DFT results

Calculations on the 2D heterostructure MoTeSe/ZrSSe with HSE06 with r²SCAN's spin-orbit shift yield a computed Eg(ZrSSe) of 1.376 eV and a computed Eg(MoTeSe) of 1.592 eV.

Calculations on the 2D heterostructure PdS2/MoTeSe with HSE06 with r²SCAN's spin-orbit shift yield a computed Eg(MoTeSe) of 1.592 eV and a computed Eg(PdS2) of 2.214 eV.

With HSE06 with r²SCAN's spin-orbit shift, we obtain for the 2D heterostructure MoSeTe/Mo0.75W0.25S2 a computed Eg(Mo0.75W0.25S2) of 2.064 eV and a computed Eg(MoSeTe) of 1.592 eV.

Calculations on the 2D heterostructure HfNCl/GaS with HSE06 with r²SCAN's spin-orbit shift yield a computed Eg(GaS) of 3.297 eV and a computed Eg(HfNCl) of 3.373 eV.

With HSE06 with r²SCAN's spin-orbit shift, we obtain for the 2D heterostructure Mo0.25W0.75Te2/PtSe2 a computed Eg(PtSe2) of 1.741 eV and a computed Eg(Mo0.25W0.75Te2) of 1.223 eV.

With HSE06 with r²SCAN's spin-orbit shift, we obtain for the 2D heterostructure PtSeS/SnS a computed Eg(SnS) of 2.126 eV and a computed Eg(PtSeS) of 2.111 eV.

With HSE06 with r²SCAN's spin-orbit shift, we obtain for the 2D heterostructure PtTeS/PtTeSe a computed Eg(PtTeSe) of 1.131 eV and a computed Eg(PtTeS) of 1.230 eV.

With HSE06 with r²SCAN's spin-orbit shift, we obtain for the 2D heterostructure HfNI/ZrS3 a computed Eg(ZrS3) of 2.013 eV and a computed Eg(HfNI) of 1.367 eV.

With HSE06 with r²SCAN's spin-orbit shift, we obtain for WSeTe on PdS2 a computed Eg(PdS2) of 2.214 eV and a computed Eg(WSeTe) of 1.493 eV.

With HSE06 with r²SCAN's spin-orbit shift, we obtain for the 2D heterostructure SnS/Cu2WS4 a computed Eg(Cu2WS4) of 2.485 eV and a computed Eg(SnS) of 2.126 eV.

Calculations on the 2D heterostructure MoSe2/MoS2 with HSE06 with r²SCAN's spin-orbit shift yield a computed Eg(MoS2) of 2.074 eV and a computed Eg(MoSe2) of 1.795 eV.

Calculations on PtTe2 on HfS2 with HSE06 with r²SCAN's spin-orbit shift (remark: unreliable, as it has next to no gap) yield a computed Eg(HfS2) of 2.007 eV and a computed Eg(PtTe2) of 0.646 eV.

Calculations on the 2D heterostructure WSeS/WS2 with HSE06 with r²SCAN's spin-orbit shift yield a computed Eg(WS2) of 2.044 eV and a computed Eg(WSeS) of 1.904 eV.

Calculations on the 2D heterostructure PtSe2/GaTe with HSE06 with r²SCAN's spin-orbit shift yield a computed Eg(GaTe) of 2.105 eV and a computed Eg(PtSe2) of 1.741 eV.

Calculations on the 2D heterostructure Mo0.25W0.75Se2/MoSeS with HSE06 with r²SCAN's spin-orbit shift yield a computed Eg(MoSeS) of 1.938 eV and a computed Eg(Mo0.25W0.75Se2) of 1.741 eV.

Calculations on the 2D heterostructure MoSeTe/BiI3 with HSE06 with r²SCAN's spin-orbit shift yield a computed Eg(BiI3) of 2.164 eV and a computed Eg(MoSeTe) of 1.592 eV.